CoAg2Sn2 intermetallic (P-6m2, No. 187), (11-20) slab, slab thickness = 8.8 Å by r2SCAN+rVV10 (remark: doubtful: it includes the strain energy of another functional's geometry) → surface energy γ 1.17 J m⁻²
C11b tungsten disilicide(001), slab thickness = 7.8 Å by PET-OMAD-S (machine-learned potential) → surface energy γ 2.49 J m⁻²
platinum palladium silicide (PtPdSi2) (P21/m, No. 11), (010) slab, slab thickness = 7.1 Å by vdW-DF-cx (remark: doubtful: it includes the strain energy of another functional's geometry) → surface energy γ 1.94 J m⁻²
titanium vanadium oxide (TiVO4) (Pmn21, No. 31), (100) slab, slab thickness = 4.4 Å by MACE-MPA-0 (machine-learned potential) → surface energy γ 1.32 J m⁻²
orthorhombic zinc germanium nitride(010) (Pna21, No. 33), slab thickness = 9.7 Å by revPBE (remark: doubtful: it includes the strain energy of another functional's geometry) → surface energy γ 1.54 J m⁻²
chalcopyrite copper gallium diselenide(110) (I-42d, No. 122), slab thickness = 7.9 Å by PET-OMat-S (machine-learned potential) → surface energy γ 0.32 J m⁻²
Cd2Zn3Se4Te(100) (Imm2, No. 44), slab thickness = 4.2 Å by LAK (remark: doubtful: it includes the strain energy of another functional's geometry) → surface energy γ 0.30 J m⁻²
hafnium titanium nitride (HfTi3N4) (C2/m, No. 12), (010) slab, slab thickness = 7.7 Å by r2SCAN (remark: doubtful: it includes the strain energy of another functional's geometry) → surface energy γ 2.99 J m⁻²
lithium carbide (LiC) (Immm, No. 71), (100) slab, slab thickness = 10.9 Å by r2SCAN → surface energy γ 0.58 J m⁻²
alpha-zirconium monosilicide(010) (Pnma, No. 62), slab thickness = 7.6 Å by PET-OMat-S (machine-learned potential) → surface energy γ 1.79 J m⁻²
SrMgO2 (Pnma), (001) surface, 5.7 Å film by r2SCAN (remark: doubtful: it includes the strain energy of another functional's geometry) → surface energy γ 1.09 J m⁻²
Na4IrO4 (I4/m), (001) surface, 7.1 Å film by PBE → surface energy γ 0.42 J m⁻²